Simulation summary

- Ni4Pd2VHfGe4 (space group I4mm, tetragonal): MS2 (remark: doubtful: it includes the strain energy of another functional's geometry) energy of mixing from HfPdNi2Ge2 and VPdNi2Ge2 in the P4mm structure 10.40 meV/atom